DFT results

tetragonal Al2ScN3 (space group No. 119), substitutional tin on the aluminum site (SnAl), substitution level 1/10 by HSE06 hybrid DFT (remark: doubtful) -> net spin moment of the cell 0.000 μB, largest spin moment on one atom 0.000 μB
Hf4In2BN (space group P-3m1) by HISS -> density of states within about 0.2 eV of the Fermi level 0.273 states/eV per atom
monoclinic ordered Ba0.5Ca0.5N2 (space group No. 5) by DFT (PBEsol) -> density of states within about 0.4 eV of the Fermi level 0.461 states/eV per atom
triclinic W6LuLa3O24 (space group No. 1) by r2SCAN meta-GGA -> mean electron mass 2.33 m_e
tetragonal Al3AsSb2 (space group No. 119) by CAM-B3LYP -> calculated widest gap near the Fermi level 4.446 eV, calculated gap between filled and empty levels 4.446 eV
rhombohedral CuAu3 (11-20) surface (space group No. 166), 8.5 Å thin film by r2SCAN meta-GGA -> surface energy 1.19 J/m2
tetragonal Pd3Hf5 (1 1 0) surface (space group No. 123), 4.6 Å thin film by MVS -> calculated band gap 0.00 eV
tetragonal ordered Mg0.5Hg0.5Te (1 1 0) surface (space group No. 122), 13.7 Å thin film by HSE06 hybrid DFT -> calculated band gap 2.01 eV
Ta7Nb (space group I4/mmm), (100) surface, 7.0 Å film by r2SCAN meta-GGA -> surface energy 2.53 J/m2
rhombohedral GaTi2C (space group No. 160) by optB88-vdW (remark: doubtful: it includes the strain energy of another functional's geometry) -> energy of formation -0.81 eV/atom
monoclinic ordered InP0.5Sb0.5 (0 1 0) surface (space group No. 11), 11.0 Å thin film by MS0 -> work function 4.24 eV
orthorhombic InCa5Si2 (space group No. 69), neutral silicon self-interstitial (Si_{i}), 32 atoms per supercell by r²SCAN+SOC -> density of states within about 0.4 eV of the Fermi level 0.505 states/eV per atom
monoclinic LaI2 (space group No. 8), neutral lanthanum vacancy (VLa), 36 atoms per supercell by HISS -> density of states within about 0.4 eV of the Fermi level 0.588 states/eV per atom
cubic AlFe2Ge (space group No. 221), substitutional lead on the germanium site (PbGe) (site 1 of 2), substitution level 1/8 by r2SCAN meta-GGA (remark: doubtful: the cells may be in different spin or electronic states, so their differences needn't come from the stated change) -> lattice constant a 5.767 Å, mean distance from the doped site to its 8 nearest neighbours 2.550 Å, change in volume per atom 4.977 %
monoclinic Mn2V6Ti (space group No. 12) by DFT (PBEsol) -> volume 12.5 Å³/atom
MgTiNi2Sb2 (space group I-42d), Cu substituting for Ni, 1 in 8 by PET-OMat-S (machine-learned potential) -> substitution energy 0.99 eV